{"formula": "one adsorbed Hf atom on the bare (100) surface of TiC", "xc": "r2SCAN+rVV10", "remark": "this method missed its lab check on metal adatoms", "Ead, free-atom reference (negative for exothermic adsorption) [eV]": -4.806}
{"formula": "a-InGaZnO4 (6.9 OH/nm²)", "case": "band of the O-H stretch of OH bonded to Ga (one mode per cell) at the reacting site before the step O-AlCl2* + H2O → O-AlCl(OH)* + HCl (earlier: AlCl3 monomer binds at O-H and loses Cl as HCl), simulation cell of 1.2 nm²", "xc": "rev-vdW-DF2", "remark": "one small patch, and a learned potential made the glass", "average interatomic distance in the bonds that stretch [Å]": 0.973}
{"formula": "single Co adatom at a close-packed step on the V(110) surface", "xc": "transition-state theory on RPBE with PBEsol's prefactor", "remark": "the same calculation in r2SCAN+rVV10 missed its lab check on barriers; the adatom is metastable, as it's lower once it enters or rearranges the surface; the program warned about an electronic state; functionals disagree on its spin; the prefactor is assumed, and may be tenfold off", "Γex per path for step descent at 25 °C [s⁻¹]": 6.5e+06, "Γex per path for step descent at 100 °C [s⁻¹]": 8.5e+07, "Γex per path for step descent at 250 °C [s⁻¹]": 1.6e+09, "Γex per path for step descent at 400 °C [s⁻¹]": 8e+09}
{"formula": "outward hopping of F atoms at the CoSi(100) surface with Co/Si termination", "case": "F areal density 1.3 nm⁻², from the energetically preferred site 2.15–4.3 Å below the surface to that in the top 2.15 Å", "xc": "BEEF-vdW on rescaled rev-vdW-DF2 geometries", "remark": "not checked against measurements; the saddle leads to a state with a displaced host atom; not the effective barrier, as the route passes a lower minimum that would trap the atom", "transition-state energy relative to the initial state, excluding zero-point energy [eV]": 0.04}
{"formula": "hydroxylated monoclinic HfO2(-111), with 2.3 terminal OH and 2.3 bridging OH per nm², then modified (added HCl: 0.8 per nm²)", "case": "recoil ejection of HfCl from the surface, kick along the outward normal to the group HfCl as a whole, which has 6 Hf-O bonds to the surface and whose Hf lies 2.41 Å below the highest atom, 1.31 nm² cell at 0 K", "xc": "PBEsol on r2SCAN geometries", "remark": "not checked against measurements", "frozen-fragment dissociation energy for loss of neutral HfCl [eV]": 21.14}
{"formula": "α-cristobalite SiO2(101) surface with 4.9 single silanol groups per nm²", "case": "band of the antisymmetric C-H stretch of CH2 bonded to C and N (one mode per cell) at the reacting site after the step O-H* + Hf(NEt2)4 → O-Hf(NEt2)3* + HNEt2, simulation cell of 1.6 nm²", "xc": "GGA-PBEsol", "remark": "not checked against measurements; the product may have lower forms", "surface-normal component of the infrared intensity per cell [km/mol]": 0.1}
{"formula": "adsorbed SiH3OCH3 on the silicon-terminated (210) surface of HfSi (indexed with b < c < a)", "xc": "rev-vdW-DF2", "remark": "this method missed its lab check", "ΔE_ads (negative for stable adsorption) [eV]": -1.67, "formation energy relative to CH4(g), H2O(g), SiH4(g) and H2(g) [eV]": -1.19}
{"formula": "Ir(CH2CHCH2)(CO)3 on Ir(111) with 7.4 preadsorbed O atoms per nm²", "case": "A = 1.61 nm²", "xc": "optB88-vdW//rev-vdW-DF2", "remark": "the same calculation in rev-vdW-DF2 missed its lab check on clean surfaces; a ligand is bound by another atom than usual; an adsorbed state may be short-lived", "ΔE_ads (negative for stable adsorption) [eV]": -2.45}
{"formula": "hexagonal TaN (tantalum nitride)", "sg": "No. 189", "case": "beryllium diffusion via vacancies, replacing tantalum, with a tantalum-site vacancy as its partner", "xc": "PBEsol on r2SCAN geometries", "remark": "not checked against measurements; may not be converged with the cell's size", "impurity–vacancy binding energy (positive if attractive) [eV]": 0.22}
{"formula": "Si3H8(ads) → SiH3SiHSiH3(ads) + H(ads) on tetragonal WSi2(112) (Si termination, Si precoverage 14.5 nm⁻²)", "case": "A = 1.24 nm²", "xc": "RPBE//rev-vdW-DF2", "remark": "the surface itself rearranges; the layer rearranges into a lower form than its reference; an adsorbed state may be short-lived; the search may have missed a lower arrangement of the layer; the reactant is unbound in this method, so this means little", "activation barrier relative to the adsorbed reactant [eV]": 0.46}
{"formula": "Sc-doped GaP (F-43m, 7.7×10²⁰ cm⁻³, 3.12% of Ga sites substituted)", "case": "periodic charge-neutral doping, pristine r2SCAN lattice constants, SOC not included", "xc": "HSE06 on r2SCAN geometries", "remark": "not checked against measurements", "conduction-band velocity normalised to the undoped value, after correction for supercell folding, at the energy to which one electron per dopant would fill the band": 0.90, "unfolded conduction-band spectral weight at the Fermi level expected for one electron per dopant [%]": 67, "Sc-projected weight of the conduction band at the EF expected for one electron per dopant [%]": 26, "contribution of the replaced host atom to the conduction band before doping, at the Fermi level for one electron per dopant [%]": 1.9}
{"formula": "amorphous indium-zinc oxide (1:1 In:Zn)", "case": "O atom (bonded to 4 In; 3.77 Å from the defect) at interstitial H (charge +1; as a hydroxyl; nearest metals In at 2.6 Å, In at 2.6 Å, In at 2.8 Å, Zn at 2.9 Å and Zn at 3.1 Å)", "xc": "LAK on r2SCAN geometries", "remark": "such values missed their lab check; a learned potential made the glass; the sign means little, as η is near 1", "C_Q (e²qQ/h) of ¹⁷O [MHz]": -2.10}
{"formula": "bare Mo(110)", "case": "one impact of a neutral 25 eV Kr atom, incident along the normal, aimed at a point 0.1 Å from the highest Mo atom, on a line that passes 0.10 Å from Mo at the top and 1.47 Å from Mo 2.1 Å below the top, slab at 0 K, depths below the host's highest atom, negative above it", "xc": "r2SCAN molecular dynamics", "remark": "one trajectory, not a mean", "depth of the projectile at t = 79.9 fs [Å]": -1.82, "depth of the projectile at t = 119.8 fs [Å]": -2.48, "depth of the projectile at t = 155 fs [Å]": -3.09, "depth of the projectile at t = 191 fs [Å]": -3.72}
{"formula": "W(001)/Hf0.5Zr0.5O2 (orthorhombic)/W(001) + 6.0 O/nm²", "case": "O atom (bonded to 1 Si at 1.65 Å, 2 Hf at 2.35 to 2.54 Å and 1 Zr at 2.40 Å; bonded to the added Si; 4.1 Å into the orthorhombic Hf0.5Zr0.5O2 from the electrode's outer plane that the polarization points towards) at Si on Zr's site (3.5 Å into the orthorhombic Hf0.5Zr0.5O2 from the electrode's outer plane that the polarization points towards) in a stack", "xc": "r2SCAN ΔSCF", "remark": "atoms' shifts narrowly missed their lab check; one small model of the interface; the stack has a lower, rebuilt form; atoms move off their sites", "defect-induced shift in the O 1s binding energy of the same atom [eV]": 1.52}
{"formula": "the reaction MoF5* + SiI3* → MoF4* + SiFI3* on Si-terminated hexagonal MoSi2(10-11)", "xc": "harmonic transition-state theory on RPBE//rev-vdW-DF2", "remark": "the surface itself rearranges; the path's real top is probably higher; only an estimate, as no saddle converged", "common logarithm of the rate constant of the back reaction in s⁻¹ per site, at 300 °C and unit coverages": 0.1}
{"formula": "amorphous In-Zn oxide (In:Zn = 1:2)", "case": "Zn atom (bonded to 4 O; 3.85 Å from the defect) at an O vacancy (charge 0; the missing O was bonded to 1 In and 3 Zn; nearest metals Zn at 1.6 Å, In at 1.6 Å, Zn at 2.2 Å, Zn at 2.8 Å and In at 3.3 Å)", "xc": "r2SCAN meta-GGA", "remark": "not checked against measurements; a learned potential made the glass; it may ionize in a larger cell; with the core hole its sign may differ", "Zn 1s binding energy shift without final-state effects, relative to the Zn average in the defect-free film [eV]": 0.16, "initial-state zinc 1s core-electron binding energy minus that of the same atom without the defect [eV]": 0.16}
{"formula": "MgO", "sg": "Fm-3m", "case": "B on O's site, neutral, 3 unpaired electrons", "xc": "r2SCAN + T-matrix and Boltzmann transport", "remark": "this method missed its lab check; leaves out scattering by the defect's spin or reorientation", "defect density required to reduce the lattice thermal conductivity by 10% at 300 K [cm⁻³]": 6e+19}
{"formula": "non-crystalline In–Ga–Zn oxide with [In]:[Ga]:[Zn] = 1:4:1", "case": "O atom (bonded to 1 In and 2 Ga; 3.06 Å from the defect) at an O vacancy holding two H (charge 0; as two H on metals; the missing O was bonded to 2 Ga and 1 Zn; nearest metals Ga at 1.8 Å, Ga at 2.4 Å, Zn at 2.6 Å, Ga at 3.0 Å and Ga at 3.6 Å)", "xc": "r2SCAN meta-GGA", "remark": "such values missed their lab check; a learned potential made the glass; includes a lasting rearrangement of the glass", "C_Q (e²qQ/h) of ¹⁷O [MHz]": 4.97, "EFG asymmetry parameter η": 0.34}
{"formula": "Ni3Si", "sg": "Pm-3m", "case": "Ru on Ni's site, rich limits set by the pure elements or spontaneous vacancies, ignoring other compounds", "xc": "optB86b-vdW on r2SCAN geometries", "remark": "not checked against measurements", "Ru impurity formation energy in the Ni-rich limit, referenced to bulk Ru [eV]": 0.91, "Ru impurity formation energy in the Si-rich limit, referenced to bulk Ru [eV]": 0.31}
{"formula": "hydrogenated amorphous silicon carbide (SiC:H) with 42% H (modelled as Si40C44H60)", "case": "reaction Si-CH3 + HBr → Si-Br + CH4 of one molecule with one Si-CH3 bond, at one 1.88 Å bond picked for a low transition state, with the attacked Si bonded to 4 C, and the leaving C to 3 H and 1 Si at angles of 106°, 108° and 120° to the bond", "xc": "r2SCAN on r2SCAN+rVV10 geometries", "remark": "the same calculation in r2SCAN+rVV10 missed its lab check on reaction energies; the glass is a bond-switching model", "overall reaction energy from the separated molecule and glass to the reacted glass and gaseous by-product (negative if exothermic) [eV]": -1.21}
{"formula": "pre-reactive complex for gas-phase ligand exchange between WOF4 and SiH2Cl2 to form WH(O)F3 and SiHCl2F", "case": "spin singlet", "xc": "PBE0-D3(BJ)//ωB97X-D3(BJ)", "remark": "not checked against measurements", "ΔH(298 K) relative to separated reactants [kJ mol⁻¹]": -24.5}
{"formula": "tetragonal (P42/nmc) ZrO2 with Sc on 6.25% of the cation sites and W on 3.12% of the cation sites", "case": "stress-free, one quasi-random Zr29Sc2WO64 cell", "xc": "r2SCAN+rVV10", "mean net Bader charge of Sc [e]": 2.14, "mean net Bader charge of Zr [e]": 2.70, "mean net Bader charge of W [e]": 3.08, "mean net Bader charge of O [e]": -1.34}
{"formula": "hexagonal Ta2AlC", "sg": "No. 194", "case": "indium diffusion via vacancies, replacing aluminum, with an aluminum-site vacancy as its partner", "xc": "r2SCAN meta-GGA", "magnetic moment of In at the transition state [Bohr magnetons]": 0, "relaxation volume at the saddle point [Å³]": 6.0, "shortest In-Ta interatomic distance at the saddle point [Å]": 2.83, "shortest In-Al interatomic distance at the saddle point [Å]": 2.99}
{"formula": "W atom inserted into amorphous HfO2", "case": "Fermi level in the centre of the gap", "xc": "HSE06 on r2SCAN geometries", "remark": "not checked against measurements; a learned potential made the glass", "minimum-energy charge state q [e]": 5}